Simulation summary

Formula  Symmetry  Theory  Remark  Result
Y6Hg2AlIn3  I4mm  DFT (r2SCAN)  without LO-TO splitting  highest optical phonon frequency at Γ 225 cm^-1
LuRuSn  P4/nmm  DFT (PBEsol)  -  frequency of the lowest Γ-point optical mode (negative values denote imaginary frequencies) 78.75 cm^-1; phonon-limited basal-plane resistivity at 300 K 27.72 micro-ohm cm; c-axis ρe-ph at 300 K 43.61 micro-ohm cm; electron-phonon coupling constant λ 0.337; electron mean free path at 300 K 5.989 nm